Computed values

PET-OMAD-S (machine-learned potential) predicts that a (1 1 0) slab of CdZnTe2 [I-42d, no. 122] (thickness t = 11.1 Å) has a surface energy per unit area of 0.3 J m-2.
rev-vdW-DF2 gives Mo3ReS5TeSe2 [Pm, no. 6] a D_calc of 6.579 g/cm³, a ⟨dNN⟩ of 2.450 angstrom, an a-axis length of 5.606 angstrom, a unit-cell parameter b of 3.256 angstrom, a lattice constant c of 12.72 angstrom and an interaxial angle β in the conventional cell of 91.11 deg.